Simulation summary

r2SCAN+rVV10 run on freestanding (011)-oriented ZrO2 thin film 12 cation layers thick, cut from the ferroelectric orthorhombic Pca2_1 phase, P along c, adsorption of 1 OH⁻ on the P+ surface and 1 H⁺ on the P− surface per 38 Å² (remark: not checked against measurements) finished: percent change in the distance between cation planes 7 and 8 with respect to the bulk (counting from the positively polarized surface) = -0.5 %, percent change in the distance between cation planes 8 and 9 with respect to the bulk (counting from the positively polarized surface) = 0.9 %, percent change in the distance between cation planes 9 and 10 with respect to the bulk (counting from the positively polarized surface) = -1.5 %, percent change in the distance between cation planes 10 and 11 with respect to the bulk (counting from the positively polarized surface) = 4.5 %, percent change in the distance between cation planes 11 and 12 with respect to the bulk (counting from the positively polarized surface) = -9.6 %
optB88-vdW//rev-vdW-DF2 run on dissociation of adsorbed SiH3 into adsorbed SiH2 and H on Mo(321) (remark: not checked against measurements) finished: ΔE_rxn (species adsorbed separately) = -0.45 eV
r2SCAN+rVV10 run on amorphous InGaZnO4 with 6.9 OH per nm², reaction O-Sn(iPr)(NMe2)2* + H2O → O-Sn(iPr)(NMe2)(OH)* + HNMe2 (co-reactant's ligand exchange; following O-H* + Sn(iPr)(NMe2)3 → O-Sn(iPr)(NMe2)2* + HNMe2; the grafted Sn is bonded to two O of the surface), 1.16 nm² cell (remark: one patch of a glass that a learned potential made) finished: zero-point energy correction to the activation energy from the adsorbed state = -0.12 eV, zero-point correction to ETS, with the separated reactants as the zero of energy = 0.01 eV, zero-point energy correction to the adsorption energy before reaction = 0.13 eV, ΔZPE of reaction (separated reactants → separated products) = 0.08 eV
hybrid DFT (HSE06) run on interstitial H in non-crystalline In-Zn oxide of metal ratio In:Zn = 1:2, 156-atom cell, configuration 7, Fermi energy at the conduction band edge, ½H2 reference (remark: a learned potential made the glass; the activation energy is too high, to judge by measurements; a lower path may be missing) finished: E_f + Em (lowest formation energy, long-range migration barrier), q = +1 = 0.06 eV
PBE0-D3(BJ)/SMD//B3LYP-D4 run on HCl attack on an Al(OH)2(H2O)-OAl(OH)2(H2O) cluster representing Al2O3 with Al–O bond rupture in aqueous medium, with 3 extra waters treated explicitly, 1 mol L⁻¹ preassembled etchant, metal first coordinates the incoming group (remark: this method missed its lab check; includes the metal's uptake of water; the metal may hold too few waters; forms with a further bridge, which can be much lower, were left out) finished: G_rel of the reactant complex (RC) at 25 °C, with the infinitely separated reactants set to zero = -45.6 kJ/mol, G(TS1) − G(separated reactants) for Al–Cl formation at 25 °C = -12.5 kJ/mol, G_rel of the intermediate after coordination of a new non-water ligand to the metal and before bond cleavage (25 °C, reference: separated reactants) = -26.1 kJ/mol, Gibbs free energy of TS2 (Al–O bond cleavage) relative to the separated reactants at 25 °C = 11.2 kJ/mol, ΔG of the product complex vs. separated reactants (25 °C) = -23.0 kJ/mol
transition-state theory on optB88-vdW//r2SCAN+rVV10 (no better than guessing on published processes) run on bare Ru(0001) surface relative to amorphous SiO2 with 4.1 OH nm⁻², initial uptake of tricarbonyl(trimethylenemethane)ruthenium after the inhibitor butylamine (100 Pa; a full layer wherever it stays), precursor pressure of 10 Pa (remark: r2SCAN+rVV10 missed its lab check on sticking probabilities; first steps on ideal surfaces, not a film's selectivity; one patch of a glass that a learned potential made; the reference surface relaxed to a lower form; the slab has a lower form; this approach missed its lab check on selectivity; uptake on Ru(0001) is rough) finished: log10 of the relative uptake rate on Ru(0001) versus SiO2 at 150 °C = 0.9
r2SCAN+rVV10//rev-vdW-DF2 run on WO2Cl2 in Pmc2_1, orthorhombic (remark: not checked against measurements; has imaginary modes) finished: harmonic enthalpy of formation at 298 K from solid W, O2 gas at 1 bar and Cl2 gas at 1 bar = -1.781 eV atom⁻¹
DLPNO-CCSD(T)/CBS//B3LYP-D4 plus ωB97M-V/SMD solvation run on reaction in which two HF molecules split the Si–C bond of Si(OH)3–CH3 (a cluster model of a low-dielectric-constant organosilicate) in water, associative mechanism, 3 additional explicit waters, preformed etchant complex at 1 mol/L (remark: this method missed its lab check) finished: G_rel of the reactant complex (RC) at 25 °C, with the infinitely separated reactants set to zero = 26.6 kJ/mol, G(TS1) − G(separated reactants) for Si–F formation at 25 °C = 75.5 kJ/mol, free energy of the adduct intermediate relative to the isolated reactants at 25 °C = 64.9 kJ/mol, Gibbs energy at 25 °C of the second activated complex (Si–C bond scission and 2 hydrogen transfers) taking the separated reactants as zero = 179.5 kJ/mol, ΔG of the product complex vs. separated reactants (25 °C) = -91.0 kJ/mol